r²SCAN+rVV10 predicts that a sheet of CuBr2 [C2/m] (1 layer) has a density of states within about 0.2 eV of the Fermi level of 0.903 states/eV per atom.

HISS predicts that the LaNbPO(1 0 0) surface [P4/nmm] (8.0 Å film) has a work function of 3.60 eV.

HSE06 gives a substitutional yttrium impurity at the barium site (Y_Ba) in BaPtGa₂ [R3̄m] (1 in 8) a substitution energy of -0.03 eV.

PBEsol gives the CoPt₂Ni₃(101̄0) surface [P3̄m1] (6.8 Å film) a net magnetic moment of 0.79 μB per atom.

HSE06 predicts that a substitutional oxygen impurity at the chlorine site (O_Cl) in a sheet of TeAsCl (1 in 12) (remark: doubtful: it includes the strain energy of another functional's geometry) has a substitution energy of 0.61 eV.

PBEsol gives the Fe₂TlSe₂(1 0 0) surface [I4/mmm] (7.2 Å film) a work function of 4.37 eV.

PBEsol predicts that the SrAu₂SnSe₄(0 1 0) surface [I222] (11.8 Å film) has a mean distance to the nearest neighbour of 2.555 Å, a distance between the film's outermost nuclei of 10.98 Å and a shortest distance between two atoms of 2.434 Å.

optB86b-vdW predicts that a neutral As-on-Al antisite (site 2 of 2) in Al4AsSb3 [I-42m] (32-atom cell, from the pure elements) (remark: doubtful: it includes the strain energy of another functional's geometry) has a formation energy of 1.62 eV.

HSE06 predicts that the neutral strontium vacancy (V_Sr) in SrSnF₆ [R3̄] (32-atom cell) has a calculated widest gap near the Fermi level of 6.892 eV, a net spin moment of the cell of 2 μB and a largest spin moment on one atom of 0.295 μB.

PBEsol predicts that ZrMn₂Pd₉ [P4/mmm] has a lattice constant a of 3.904 Å and a lattice constant c of 11.63 Å.

PBEsol gives Hf₃TaSiC [Aem2] an elastic Debye temperature of 397.7 K.

MACE-MPA-0 (machine-learned potential) gives a substitutional bismuth impurity at the zirconium site (Bi_Zr) in Co₂ZrSi₂ [I4/mmm] (1 in 5) a substitution energy of 4.43 eV.

LDA gives a thin (110)-oriented layer of CrAl (about 11 Å thick, with Ga for the outermost Al) (remark: doubtful) a work function of 4.30 eV.

r²SCAN predicts that the Mg₂ZrTi(1 1 0) surface [P4mm] (8.4 Å film) has a work function of 3.52 eV.

MACE-MPA-0 (machine-learned potential) gives the neutral lead vacancy (V_Pb) in La₅Pb₃Se [P6₃/mcm] (36-atom cell, from the pure elements) a formation energy of 2.41 eV.

HSE12s gives the Nb₂Si(1 0 1) surface [I4/mcm] (9.8 Å film) a density of states within about 0.2 eV of the Fermi level of 0.636 states/eV per atom.

HSE06 predicts that NiPS [Pca2₁] has a density of states within about 0.4 eV of the Fermi level of 0.455 states/eV per atom.

r²SCAN gives the Pt₂Sn₅(101̄1) surface [R3̄m] (11.7 Å film) a density of states within about 0.2 eV of the Fermi level of 0.404 states/eV per atom.

PBEsol gives a substitutional vanadium impurity at the tin site in ilmenite CdSnO₃ (1 in 8) a substitution energy of -1.59 eV.

PBEsol predicts that the Ti₂VSi₂(1 0 0) surface [P4/mbm] (12.9 Å film) has a net magnetic moment of 0.18 μB per atom.

optB88-vdW gives Mg₃Rh₃Ge [R3̄m] a density of states within about 0.4 eV of the Fermi level of 0.227 states/eV per atom.

HSE06 predicts that the Ag₃Cu₇(1 1 0) surface [Pmmm] (8.1 Å film) (remark: doubtful: it includes the strain energy of another functional's geometry) has a surface energy of 1.12 J/m².

r²SCAN gives the Y₂Pt₂Sn(1 0 0) surface [P4/mbm] (3.8 Å film) (remark: doubtful) a work function of 3.34 eV.

MACE-MPA-0 (machine-learned potential) gives Ba₃TiAl₂O₉ [P3̄m1] a shear modulus (Hill average) of 77.95 GPa, a Young's modulus (Hill average) of 199.3 GPa, an elastic constant C11 of 259.8 GPa, an elastic constant C12 of 99.23 GPa, an elastic constant C13 of 90.16 GPa and an elastic constant C33 of 272.8 GPa.